First-principles data

According to PET-MAD-S 1.6 (machine-learned potential), GaAl3BAs5 in R3m, no. 160 (biaxial ε_∥ = -1.5%, (0001) plane) has a frequency of the lowest Γ-point optical mode (negative values denote imaginary frequencies) of 51.86 cm^-1.

According to QSGW, LaPtSbO6 in P312, no. 149 has a calculated bandgap energy of 5.34 eV.

According to BEEF-vdW, FeCu5Pt2 in I4/mmm, no. 139 (remark: not the ground state) has a formation energy of -0.09 eV/atom.

At the PBEsol+SOC level, Sc3As2S in P-3m1, no. 164 shows a density of states within about 0.2 eV of the Fermi energy of 0.298 states/eV per atom.

According to DFT-PBEsol, Cd4ZnSe2Te3 in R3m, no. 160 has a mean atomic volume of 30.4 Å³ per atom.

According to DFT (LDA), ZnCdSi2P3As in P1, no. 1 has a hole effective mass (harmonic mean over directions) of 0.269 m₀ and a ΔE_mix vs. C2 Zn2Si2P3As and C2 Cd2Si2P3As of 10.23 meV per atom.

According to DD-PBE0, Na2YBiSe4 in P2/m, no. 10 has a calculated bandgap energy of 2.41 eV.

According to DFT-PBEsol, LiBaP in P6_3/mmc, no. 194 has a frequency of the lowest Γ-point optical mode (negative values denote imaginary frequencies) of 61.95 cm^-1, a direction-averaged lattice contribution to the thermal conductivity at 300 K of 2.840 W m⁻¹ K⁻¹, a lattice thermal conductivity perpendicular to the c axis at 300 K of 3.036 W m⁻¹ K⁻¹, a κ_ph ∥ c at 300 K of 2.449 W m⁻¹ K⁻¹ and a mean phonon thermal conductivity κ_ph at 300 K, excluding phonon-isotope scattering of 2.859 W m⁻¹ K⁻¹.

According to DFT (LDA), CoPtAl5 in Cm (on the lattice of CoNiAl5) has a density of states within about 0.2 eV of the Fermi energy of 0.383 states/eV per atom.

According to DFT-HSE06, Ag3Si2 in R-3m, no. 166 (same cell size and shape as Cu3Si2) has a calculated bandgap energy of 0.00 eV.

According to DFT-PBEsol, SrMg2InGe in I4mm, no. 107 has a single-crystal elastic constant C33 of 90.19 GPa, a single-crystal elastic constant C44 of 37.77 GPa, a ħω_p (directional average) of 4.152 eV, an in-plane Drude plasma frequency of 4.660 eV, a Drude plasma energy ħω_p along the c axis of 2.878 eV and a directionally averaged resistivity–mean free path product of 22.87 10⁻¹⁶ Ω m².

According to DFT-PBEsol, Rb3Al2GaBi3H3 in R3, no. 146 has a mean atomic volume of 27.3 Å³ per atom.

According to r2SCAN-L, V7Cu in Im-3m has a density of states within about 0.2 eV of the Fermi energy of 1.410 states/eV per atom.

At the DFT-PBEsol level, Pt3Cu2 in P-3m1, no. 164 shows a density of states within about 0.2 eV of the Fermi energy of 0.810 states/eV per atom, a Voigt–Reuss–Hill shear modulus of 77.64 GPa, a Hill Young's modulus E_H of 210.3 GPa, a single-crystal elastic constant C11 of 421.4 GPa, a single-crystal elastic constant C12 of 183.4 GPa and a single-crystal elastic constant C13 of 154.0 GPa.

At the MACE-MPA-0 (machine-learned potential) level, LiBaInSb2 in I-4m2, no. 119 (remark: without LO-TO splitting) shows a maximum zone-center phonon frequency (no LO-TO splitting) of 268 cm^-1.

According to MS-PBEl, Ag4CuAl5 in P4/mmm has a density of states within about 0.2 eV of the Fermi energy of 0.369 states/eV per atom.

At the DFT (LDA) level, CoNi5 in P-6m2 shows a net magnetization of 0.77 μB/atom.

At the DFT-PBEsol level, ZrAl2Ga in P4/mmm, no. 123 shows a single-crystal elastic constant C13 of 70.69 GPa, a single-crystal elastic constant C33 of 155.0 GPa, a single-crystal elastic constant C44 of 64.43 GPa, a ħω_p (directional average) of 6.889 eV, an in-plane Drude plasma frequency of 6.745 eV and a Drude plasma energy ħω_p along the c axis of 7.168 eV.

At the SevenNet-l3i5+D3(BJ) (machine-learned potential) level, SrZrSi2O7 in Cmcm, no. 63 shows an incompressibility of 96 GPa.

According to r2SCAN+D3(BJ), CuScCl4 in I-4, no. 82 has an average ε_∞ of 3.574, a zero-frequency electronic refractive index (directional average) of 1.890 and a birefringence (n_e − n_o) of 0.120.

According to DFT-r2SCAN, Mg2ZnC3N6 in C2/m, no. 12 has a shortest N nearest-neighbour distance of 1.224 angstrom and a maximum first-shell bond length around nitrogen of 1.224 angstrom.

At the HISS level, Y6Mg2AlIn3 in I4mm, no. 107 shows a calculated bandgap energy of 0.00 eV.

According to DFT-PBEsol, Be3Sb2 (beryllium antimonide) in P-3m1, no. 164 has a calculated bandgap energy of 0.00 eV.

According to DFT-r2SCAN, AlGa3O4F4 in P-6m2, no. 187 has a formation energy of -2.63 eV/atom.